formula & space group & method & bulk modulus K [GPa] \\
\hline
RePd7Pt & Imm2, #44 & PET-OMat-S (machine-learned potential) & 193 \\